La2GaTe [P4/mmm]; r2SCAN+rVV10; calculated band gap with spin-orbit coupling 0.00 eV
Ba5Sb9 [Fdd2]; r2SCAN+rVV10; calculated band gap with spin-orbit coupling 0.00 eV
Sc4Pt9Al24 [P-1]; r2SCAN meta-GGA; calculated band gap with spin-orbit coupling 0.00 eV
AmBS3 [Pna21]; r2SCAN meta-GGA; calculated band gap with spin-orbit coupling 0.00 eV
Sc2TiSnN [P4/mmm]; r2SCAN meta-GGA; calculated band gap with spin-orbit coupling 0.00 eV
LaAu3Al3 [Pmmn]; r2SCAN meta-GGA; calculated band gap with spin-orbit coupling 0.00 eV
IrPdB [Fdd2]; r2SCAN meta-GGA; calculated band gap with spin-orbit coupling 0.00 eV
Ta4MoIr5 [P4/mmm]; r2SCAN meta-GGA; calculated band gap with spin-orbit coupling 0.00 eV
La2RhCu3Sn4 [P-4m2]; r2SCAN meta-GGA; calculated band gap with spin-orbit coupling 0.00 eV
AgCuGe2Te4 [Fmm2]; r2SCAN+rVV10; calculated band gap with spin-orbit coupling 0.00 eV
PuOs3B2 [P6/mmm]; r2SCAN meta-GGA; calculated band gap with spin-orbit coupling 0.00 eV
antiperovskite Sr3PbO; r2SCAN+rVV10; calculated band gap with spin-orbit coupling 0.00 eV
TaFe2Pt9 [P4/mmm]; r2SCAN meta-GGA; calculated band gap with spin-orbit coupling 0.00 eV
laitakarite (Bi4Se3) [R-3m]; HSE06 hybrid DFT; calculated band gap with spin-orbit coupling 0.00 eV
Li4Pm3TmTe8 [R-3m]; HSE06 hybrid DFT (remark: 4f levels left out); calculated band gap with spin-orbit coupling 1.12 eV
YRh2Au [P4/mmm]; r2SCAN meta-GGA; calculated band gap with spin-orbit coupling 0.00 eV
Ca2Ir5B4 [Fmmm]; r2SCAN meta-GGA; calculated band gap with spin-orbit coupling 0.00 eV
Cu12Sb3AsS16 [Amm2]; HSE06 hybrid DFT; calculated band gap with spin-orbit coupling 0.47 eV
W3Mo8 [C2/m]; r2SCAN meta-GGA; calculated band gap with spin-orbit coupling 0.00 eV
CuAg12Au5 [C2/m]; r2SCAN meta-GGA; calculated band gap with spin-orbit coupling 0.00 eV
Ba3Pt2ScO9 [P-3m1]; r2SCAN meta-GGA; calculated band gap with spin-orbit coupling 0.00 eV
GaMo3Te3 [P63/m]; HSE06 hybrid DFT; calculated band gap with spin-orbit coupling 0.00 eV
HfTaCr4 [F-43m]; r2SCAN meta-GGA; calculated band gap with spin-orbit coupling 0.00 eV
Sr3Au3Ga [C2/m]; r2SCAN meta-GGA; calculated band gap with spin-orbit coupling 0.00 eV